an intermediate of the gas-phase reaction MoO2Br2 + Si(OH)3(Si(OH)3) → MoO2(Si(OH)3)Br + SiBr(OH)3 (singlet, whose only reacting bonds are the old Si-Si and the new Si-Br, off the path; second reactant: a molecular model of an oxygen vacancy, which is an Si-Si bond; surface modeled: silica) was studied in ωB97X-D3(BJ), where its d(Si–Br) for the bond formed by the reaction equals 2.40 Å and its Mayer bond order of the new Si–Br bond made by the reaction equals 0.83.